Task: estimate the DFT-HSE06 result for Na₂CuTaSe₄ (I222).
Answer: calculated minimum direct energy gap 3.04 eV, ρ_calc 3.98 g/cm3 and energy relative to competing phases 30 meV per atom

Q: What does DFT-HSE06 give for Na2AgBr3 (P-3m1)?
A: The calculated minimum direct energy gap is 3.83 eV.

Q: What does DFT-HSE06 give for Ca₃Mg₃Sb₄ (R-3m)?
A: The calculated minimum direct energy gap is 1.45 eV.

Task: estimate the r2SCAN+U result for TlMnCl₃ (Pnma).
Answer: calculated minimum direct energy gap 4.59 eV